DFT results

Compound & Space group & System & Functional & Result \\
\hline
Cd2Hg3ZnSe3Te3 & Cm & - & DFT-PBEsol & excess enthalpy over a mechanical mixture of Cm Cd5ZnSe3Te3 and Cm Hg5ZnSe3Te3 -1.547 meV per atom \\
β-germanium nitride & - & (0001)-oriented surface, 7.7 Å thick layer & DFT-PBEsol & average nearest-neighbor distance 1.812 Å; extent of the slab's atomic coordinates along the surface normal 6.902 Å; minimum distance between any two atoms 1.746 Å \\
hexagonal lithium iodate & - & - & WC & electron effective mass m* 0.89 m₀ \\
AlGa2P3 & #44 & (010)-oriented surface, 5.8 Å thick layer & DFT-PBE & average nearest-neighbor distance 2.359 Å; extent of the slab's atomic coordinates along the surface normal 4.277 Å; minimum distance between any two atoms 2.343 Å \\